First-principles data

Calculations on Se substituting for P in In2Al2PAs3 in P-4m2 (1 in 4) with DFT-HSE06 yield a calculated widest gap near the Fermi level of 1.429 eV and a calculated gap between filled and empty levels of 0.000 eV.
Calculations on a (100)-oriented surface of BiIn₃Te₄ in I4/mmm, tetragonal (film thickness 9.4 Å) with DFT-PBEsol yield a work function of 4.32 eV.
With DFT-PBEsol, we obtain for FeTaTi₂ in P4/mmm, tetragonal a lowest optical phonon at the zone centre (negative if imaginary) of 146.9 cm⁻¹.
With DFT-r2SCAN, we obtain for the (110) surface of NiZnAl4 in I41/amd (6.1 Å film) a density of states within about 0.2 eV of the Fermi level of 0.462 states/eV per atom.
Calculations on a neutral Zr vacancy (next to 5 Se and 1 Te) in a sheet of Zr2Se3Te (24-atom cell, from the pure elements) with DFT-PBEsol yield a defect formation energy of 5.43 eV.
With DFT-PBEsol, we obtain for a (112̄0) thin film of LiBr (roughly 8 Å in thickness, outermost Br sites occupied by F) an ionization potential of 6.36 eV.
Calculations on neutral zinc on the mercury site (next to 2 S and 2 Te) in Zn₂Hg₂STe₃ in Cm, monoclinic (supercell size: 32 atoms) with revPBE0 yield a calculated widest gap near the Fermi level of 1.447 eV and a calculated gap between filled and empty levels of 1.447 eV.
With DFT-r2SCAN, we obtain for TlLuS₂ in R3̄m, rhombohedral a volume of 25.1 Å³ per atom.
Calculations on lithium replacing copper in GaCuHf₄C₂ in P6̄m2, hexagonal (on 1 of 4 sublattice sites) with MS0 (remark: doubtful: it includes the strain energy of another functional's geometry) yield a substitution energy of 0.63 eV.
Calculations on Ag₃Pt₂ in R3̄m, rhombohedral with DFT-PBEsol yield an energy of formation of -0.04 eV per atom.
With DFT-r2SCAN, we obtain for Sb substituting for Ta in D022 TaAl3 in I4/mmm (1 in 9) a lattice constant a of 3.880 Å, a lattice constant c of 8.517 Å, a mean distance from the doped site to its 12 nearest neighbours of 2.904 Å and a change in volume per atom of 2.468 %.
Calculations on a (100)-oriented surface of Sr₂RaF₆ in I4/mmm, tetragonal (film thickness 4.2 Å) with DFT-PBEsol yield an electron affinity of 1.15 eV.
Calculations on a (112̄0)-oriented surface of ScMgS₂ in R3̄m, rhombohedral (film thickness 9.0 Å) with DFT-PBEsol yield a work function of 3.13 eV.
With DFT-PBEsol, we obtain for CoRhLa₆ in R3̄, rhombohedral a volume of 31.9 Å³ per atom.
With DFT-PBEsol, we obtain for Fe3Pt2Ni2 in P-1 a volume of 12.3 Å³ per atom.
With MACE-MPA-0 (machine-learned potential), we obtain for gallium replacing aluminum in Al₈CuPt₂Rh in P422, tetragonal (on 1 of 16 sublattice sites) a substitution energy of 0.28 eV.